{"compound": "ordered Sn0.2Si0.3Ge0.5", "space_group": "Imm2, #44", "system": "+1% biaxial strain parallel to (001)", "method": "PBE", "E(ε) − E(0) [meV per atom]": 1.571, "half-trace of the in-plane stress tensor (compression negative) [GPa]": 1.087}
{"compound": "cobalt blue (CoAl2O4)", "system": "-1.2% axial strain in the [110] direction", "method": "rigid-ion Morse (force field)", "E(ε) − E(0) [meV per atom]": 1.000, "tension-positive uniaxial stress [GPa]": -2.882}
{"compound": "Ba2FeNbO6", "space_group": "P4/mmm", "system": "-3% biaxial strain in the (001) plane", "method": "PET-OMat-S (machine-learned potential)", "remark": "not the ground state", "E(ε) − E(0) [meV per atom]": 24.70, "half-trace of the in-plane stress tensor (compression negative) [GPa]": -9.998}
{"compound": "ordered AlAs0.5Sb0.5", "space_group": "Cm, #8", "system": "+1.6% (100) biaxial strain, out-of-plane dimension fixed", "method": "PBEsol", "E(ε) − E(0) [meV per atom]": 5.810, "half-trace of the in-plane stress tensor (compression negative) [GPa]": 2.211}
{"compound": "NiFe", "space_group": "R-3m", "system": "+0.8% biaxial strain in the (0001) plane", "method": "EAM (force field)", "E(ε) − E(0) [meV per atom]": 1.582, "half-trace of the in-plane stress tensor (compression negative) [GPa]": 2.890}
{"compound": "Hf4C3N", "space_group": "R-3m", "system": "-2.4% biaxial strain in the (11-20) plane", "method": "PBEsol", "remark": "doubtful", "E(ε) − E(0) [meV per atom]": 26.95}
{"compound": "In2GaPAs2", "space_group": "Cm, #8", "system": "-0.5% axial strain in the [001] direction", "method": "PBEsol", "E(ε) − E(0) [meV per atom]": 0.192, "tension-positive uniaxial stress [GPa]": -0.452}
{"compound": "ordered Sc0.5In0.5N", "space_group": "R-3m, #166", "system": "-0.8% axial strain in the [0001] direction", "method": "PBEsol", "E(ε) − E(0) [meV per atom]": 0.810, "tension-positive uniaxial stress [GPa]": -2.529}
{"compound": "KNaNiF4", "space_group": "I4mm, #107", "system": "-1% axial strain in the [110] direction", "method": "PET-OMat-S+D3(BJ) (machine-learned potential)", "E(ε) − E(0) [meV per atom]": 0.281, "tension-positive uniaxial stress [GPa]": -0.646}
{"compound": "WNiSi", "space_group": "Amm2, #38", "system": "sheared by +3% between the [010] and [100] axes", "method": "CHGNet 0.3.0 (machine-learned potential)", "E(ε) − E(0) [meV per atom]": 0.919, "shear stress component [GPa]": 0.899}
{"compound": "Tl3GeF7", "space_group": "P4/mbm, #127", "system": "-1.6% biaxial strain parallel to (001)", "method": "PET-MAD-S 1.6 (machine-learned potential)", "E(ε) − E(0) [meV per atom]": 1.231, "half-trace of the in-plane stress tensor (compression negative) [GPa]": -0.736}
{"compound": "Sr2ZnBi2", "space_group": "Ibam", "system": "+2.4% uniaxial strain along [001], other dimensions held", "method": "PBE", "E(ε) − E(0) [meV per atom]": 2.896, "tension-positive uniaxial stress [GPa]": 1.151}